MnBO3 (C2/c) / r2SCAN+U / mean vibrational wavenumber of the Mn sublattice: 271 cm^-1 / mean vibrational wavenumber of the B sublattice: 881 cm^-1 / mean vibrational wavenumber of the O sublattice: 519 cm^-1
CdIn₄I₆ (#128) / r2SCAN+rVV10 / mean vibrational wavenumber of the Cd sublattice: 81 cm^-1 / mean vibrational wavenumber of the In sublattice: 45 cm^-1 / mean vibrational wavenumber of the I sublattice: 67 cm^-1
Ca₂PtScO₆ (#14) / r²SCAN / mean vibrational wavenumber of the Ca sublattice: 198 cm^-1 / mean vibrational wavenumber of the Pt sublattice: 205 cm^-1 / mean vibrational wavenumber of the Sc sublattice: 269 cm^-1 / mean vibrational wavenumber of the O sublattice: 409 cm^-1
stannite Cu2HgSnSe4 (I-42m) / r²SCAN / mean vibrational wavenumber of the Cu sublattice: 114 cm^-1 / mean vibrational wavenumber of the Hg sublattice: 58 cm^-1 / mean vibrational wavenumber of the Sn sublattice: 135 cm^-1 / mean vibrational wavenumber of the Se sublattice: 149 cm^-1
BiIn2SbTe4 (P2/m) / r2SCAN+rVV10 / mean vibrational wavenumber of the Bi sublattice: 63 cm^-1 / mean vibrational wavenumber of the In sublattice: 68 cm^-1 / mean vibrational wavenumber of the Sb sublattice: 76 cm^-1 / mean vibrational wavenumber of the Te sublattice: 83 cm^-1
EuMnSbF (#129) / r²SCAN / mean vibrational wavenumber of the Eu sublattice: 87 cm^-1 / mean vibrational wavenumber of the Mn sublattice: 161 cm^-1 / mean vibrational wavenumber of the Sb sublattice: 116 cm^-1 / mean vibrational wavenumber of the F sublattice: 226 cm^-1
Bi₂O(PO₄) (#15) / r²SCAN / mean vibrational wavenumber of the Bi sublattice: 100 cm^-1 / mean vibrational wavenumber of the P sublattice: 622 cm^-1 / mean vibrational wavenumber of the O sublattice: 443 cm^-1
NaGaCl₄ (#19) / r2SCAN+rVV10 / mean vibrational wavenumber of the Na sublattice: 120 cm^-1 / mean vibrational wavenumber of the Ga sublattice: 196 cm^-1 / mean vibrational wavenumber of the Cl sublattice: 171 cm^-1
ZrGeF₆ (#13) / r2SCAN+rVV10 / mean vibrational wavenumber of the Zr sublattice: 244 cm^-1 / mean vibrational wavenumber of the Ge sublattice: 162 cm^-1 / mean vibrational wavenumber of the F sublattice: 295 cm^-1
ZnC₂O₄N₄H₆ (#7) / r2SCAN+rVV10 / mean vibrational wavenumber of the Zn sublattice: 173 cm^-1 / mean vibrational wavenumber of the C sublattice: 1007 cm^-1 / mean vibrational wavenumber of the O sublattice: 506 cm^-1 / mean vibrational wavenumber of the N sublattice: 706 cm^-1 / mean vibrational wavenumber of the H sublattice: 1791 cm^-1
Ca₃Sc₂Si₃O₁₂ garnet / r²SCAN / mean vibrational wavenumber of the Ca sublattice: 225 cm^-1 / mean vibrational wavenumber of the Sc sublattice: 302 cm^-1 / mean vibrational wavenumber of the Si sublattice: 574 cm^-1 / mean vibrational wavenumber of the O sublattice: 487 cm^-1
Sr₂ZnPN (#11) / r²SCAN / mean vibrational wavenumber of the Sr sublattice: 126 cm^-1 / mean vibrational wavenumber of the Zn sublattice: 169 cm^-1 / mean vibrational wavenumber of the P sublattice: 222 cm^-1 / mean vibrational wavenumber of the N sublattice: 389 cm^-1
sulvanite-type Cu₃TaSe₄ / r²SCAN / mean vibrational wavenumber of the Cu sublattice: 131 cm^-1 / mean vibrational wavenumber of the Ta sublattice: 160 cm^-1 / mean vibrational wavenumber of the Se sublattice: 165 cm^-1
CaCu3Fe2Sb2O12 (Pn-3) / r2SCAN+U / mean vibrational wavenumber of the Ca sublattice: 176 cm^-1 / mean vibrational wavenumber of the Cu sublattice: 215 cm^-1 / mean vibrational wavenumber of the Fe sublattice: 246 cm^-1 / mean vibrational wavenumber of the Sb sublattice: 241 cm^-1 / mean vibrational wavenumber of the O sublattice: 447 cm^-1
BiZnInS4 (Imma) / r²SCAN / mean vibrational wavenumber of the Bi sublattice: 82 cm^-1 / mean vibrational wavenumber of the Zn sublattice: 125 cm^-1 / mean vibrational wavenumber of the In sublattice: 108 cm^-1 / mean vibrational wavenumber of the S sublattice: 225 cm^-1
KAgNpS₃ (#63) / r²SCAN / mean vibrational wavenumber of the K sublattice: 91 cm^-1 / mean vibrational wavenumber of the Ag sublattice: 96 cm^-1 / mean vibrational wavenumber of the Np sublattice: 100 cm^-1 / mean vibrational wavenumber of the S sublattice: 222 cm^-1